Calculated properties

NiPd₂Co [Cmmm, #65] | PET-OMat-S (machine-learned potential) | Hill shear modulus 75.27 GPa | VRH Young's modulus 193.7 GPa | polycrystalline Poisson's ratio ν (Hill average) 0.286 | longitudinal wave velocity of the polycrystalline aggregate 4.921 km s⁻¹ | transverse sound velocity vt of the polycrystalline aggregate 2.693 km s⁻¹ | Debye temperature ΘD from the average sound velocity 378.1 K